Calculated properties

Compound & Case & Theory & Remark & Shortest bond from adsorbate O to surface Ti [Å] \\
\hline
O$_3$ on TiN(111) capped by 1 ML O in the N lattice sites of the next layer & coverage 1.08 per nm², intact & vdW-DF2 & an idealized termination; at best metastable, as a reacted form is lower in r2SCAN+rVV10; a bond of the surface opens & 1.92 \\